DFT results

| formula | space group | case | method | remark | work function φ [eV] |
|---|---|---|---|---|---|
| ZrNiAuAl | P-3m1, no. 164 | (10-10)-oriented surface, 14.7 Å slab | SOGGA | - | 3.9 |
| SnSe (tin monoselenide) | - | Ag dopant on a Sn site (Ag_Sn) in a sheet, sublattice concentration 1/18 | r2SCAN meta-GGA | - | 4.6 |
| Cu2MoCl6 | - | neutral missing Cl atom (v_Cl) in a sheet, 36-site supercell | r2SCAN meta-GGA | doubtful | 6.0 |
| PuCl3 (plutonium trichloride) | P63/m, no. 176 | (0001)-oriented surface, 4.2 Å slab | GGA-PBEsol | doubtful | 5.4 |
| BaRh2B2 | I4/mmm | (101) surface, 11.0 Å film | HISS+SOC | - | 3.7 |
| CuAu5Sn4 | - | film with its surfaces parallel to the (110) planes, ~12 Å thick, outermost Sn replaced by In | r2SCAN meta-GGA | - | 4.4 |
| Hf2Mo2C3 | C2/m, no. 12 | (001)-oriented surface, 15.6 Å slab | HSE12s | - | 3.9 |
| CaLa2Ir | - | film with its surfaces parallel to the (11-20) planes, thickness: approx. 8 Å, indexing: ordered cell | r2SCAN meta-GGA | - | 2.8 |
| CaLaNiCu | Amm2, no. 38 | (010)-oriented surface, 5.9 Å slab | MS0 | - | 3.2 |
| Sc2S3 | - | Bi substituting for S (3-fold site) in a sheet, 1 in 21 | TASK | doubtful | 5.3 |
| TaMoN | P4/nmm, no. 129 | (101)-oriented surface, 8.6 Å slab | r2SCAN meta-GGA | - | 4.6 |
| Ti2WGe2 | P4/mbm, no. 127 | (100)-oriented surface, 13.2 Å slab | HSE06 hybrid DFT | - | 4.4 |
| HfTa2MoC4 | C2/m, no. 12 | (010)-oriented surface, 6.3 Å slab | WC | - | 4.1 |
| La6Ag5Al | - | film with its surfaces parallel to the (010) planes, slab thickness ca. 8 Å, Miller indices {110} in the underlying cubic lattice, Mg substitution at the outermost Ag positions | HSE12s | - | 3.5 |
| Y2IrNi | Fm-3m | (110) surface, 7.1 Å film | r2SCAN meta-GGA | - | 3.5 |
| Zr2TiAl3 | P63/mmc, no. 194 | (10-10)-oriented surface, 14.0 Å slab | r2SCAN meta-GGA | - | 3.9 |